formula  case  theory  remark  result
reaction Ta(N(CH3)2)5* → Ta(CH3NCH2)(N(CH3)2)4* + H* on Al-terminated Al3Ta(110)  -  r2SCAN+rVV10//rev-vdW-DF2  this method puts whole depositions too far uphill  reaction energy for separately adsorbed reactants and products -0.02 eV
the reaction WH2Cp2* + H* → WHCp2* + H2* on W(110)  -  r2SCAN+rVV10//rev-vdW-DF2  this method puts whole depositions too far uphill  reaction energy for separately adsorbed reactants and products 0.92 eV
pristine Mo(110)  reaction MoO2Cl2 → MoOCl2* + O* at a full inhibitor layer of acetylacetone (enol) (bound by Hacac → C5H7O2* + ½ H2; 3.3 per nm²), supercell area of 1.54 nm²  optB88-vdW//r2SCAN+rVV10  not checked against measurements; the inhibitors move aside, over an unknown barrier  ΔEr for forming the adsorbed products from the non-interacting reactants -1.67 eV
amorphous SiO₂ with 4.1 OH groups per square nanometer  reaction O-H* + (O)2Hf(C5H5)(NMe2)* → (O)3Hf(C5H5)* + HNMe2 (later ligand exchange; following O-H* + HfCp(NMe2)3 → O-Hf(C5H5)(NMe2)2* + HNMe2 and then O-H* + O-Hf(C5H5)(NMe2)2* → (O)2Hf(C5H5)(NMe2)* + HNMe2; the grafted Hf is bonded to two O of the surface), surface supercell of 1.45 nm²  RPBE//r2SCAN+rVV10  not checked against measurements; may be largely strain; one patch of a glass that a learned potential made  reaction energy to the separated products -0.18 eV; reaction energy to the adsorbed products, before desorption -0.38 eV; energy required to desorb the gaseous product 0.20 eV
the reaction Ru(C2H4)* → Ru* + C2H4* on Ru(0001)  -  RPBE//rev-vdW-DF2  this method puts whole depositions too far uphill  reaction energy for separately adsorbed reactants and products 0.02 eV
dissociation of Ta(CH₃)₃Cl₂* into Ta(CH₂)(CH₃)₂Cl₂* and H* on N-terminated ε-TaN(10-11)  -  r2SCAN+rVV10//rev-vdW-DF2  this method puts whole depositions too far uphill  reaction energy for separately adsorbed reactants and products -1.35 eV
the reaction CH3CH2CH2* → CH3CH2CH* + H* on Pt(111)  -  RPBE//rev-vdW-DF2  not checked against measurements  reaction energy for separately adsorbed reactants and products 0.08 eV
the reaction CH3CH* → CH3C* + H* on Mo/Si-terminated tetragonal MoSi2(110)  -  rev-vdW-DF2  not checked against measurements  reaction energy for separately adsorbed reactants and products -0.46 eV
surface reaction CH₂OH* → HCHO* + H* on the Al-terminated γ-TiAl(110) surface  -  optB88-vdW//rev-vdW-DF2  not checked against measurements  reaction energy for separately adsorbed reactants and products -1.53 eV
NH₂NH* → NHNH* + H* on Ir(111) precovered with 13.6 F/nm²  A = 1.03 nm²  r2SCAN+rVV10//rev-vdW-DF2  not checked against measurements  reaction energy for separately adsorbed reactants and products 0.30 eV
cleavage of fluorine from surface-bound SiF₂N(CH₃)₂, with SiFN(CH₃)₂ and F both staying adsorbed, on NiSi₂(111) terminated by silicon  -  rev-vdW-DF2  not checked against measurements  reaction energy for separately adsorbed reactants and products -0.04 eV
SiOCN glass (H atomic fraction 11%, model stoichiometry Si₄₀O₄₀N₁₈C₁₀H₁₄)  reaction Si-O + H2 → Si-H + H-O of one molecule with one Si-O bond, single representative site, bond length 1.63 Å, bond angle 126° at the leaving O, nearest neighbors 2 O, 1 N and 1 C for the attacked Si and 2 Si for the leaving O  r2SCAN on r2SCAN+rVV10 geometries  the same calculation in r2SCAN+rVV10 missed its lab check on reaction energies; the glass is a bond-switching model; the attacked bond doesn't fully break  reaction energy ΔE referenced to the isolated molecule and the bare glass, negative if favorable 2.21 eV